Simulation summary

At the r2SCAN level, CaPtAl [Pnma] shows a calculated bandgap energy of 0.00 eV. According to HSE06, hollandite titania [I4/m] has a calculated bandgap energy of 4.21 eV. When TiO2 (phase not stated) is measured, the band gap is 3.2 eV.